Simulation summary

According to r²SCAN+rVV10, AgTeBr4 (No. 66) has an interband imaginary permittivity ε″ at 3 eV of 2.5 and an interband imaginary permittivity ε″ at 5 eV of 2.6.

At the DFT (r2SCAN) level, Rh8Pt3 (No. 12) shows an interband imaginary permittivity ε″ at 0.5 eV of 115, an interband imaginary permittivity ε″ at 0.75 eV of 71, an interband imaginary permittivity ε″ at 1 eV of 58, an interband imaginary permittivity ε″ at 1.25 eV of 49, an interband imaginary permittivity ε″ at 1.5 eV of 42 and an interband imaginary permittivity ε″ at 2 eV of 28.

According to DFT (r2SCAN), Rh2Pt6Zn (No. 136) has an interband imaginary permittivity ε″ at 3 eV of 13 and an interband imaginary permittivity ε″ at 5 eV of 5.2.

According to DFT (r2SCAN), CaLa3Ir2 (No. 72) has an interband imaginary permittivity ε″ at 0.5 eV of 57, an interband imaginary permittivity ε″ at 0.75 eV of 44, an interband imaginary permittivity ε″ at 1 eV of 29, an interband imaginary permittivity ε″ at 1.25 eV of 26, an interband imaginary permittivity ε″ at 1.5 eV of 18 and an interband imaginary permittivity ε″ at 2 eV of 10.